Computed values

## epsilon-Cu₃Sn (space group Pmmn, No. 59), under +4.5% shear between [010] and [100]
MACE-MPA-0 (machine-learned potential) results
remark: without LO-TO splitting
maximum zone-center phonon frequency (no LO-TO splitting): 198 cm-1

## cubic In₂MnZnF₆ (space group Fm3̄m, No. 225), under biaxial strain of +2% in the (110) plane, other dimensions fixed
DFT (r2SCAN) results
remark: without LO-TO splitting
maximum zone-center phonon frequency (no LO-TO splitting): 442 cm-1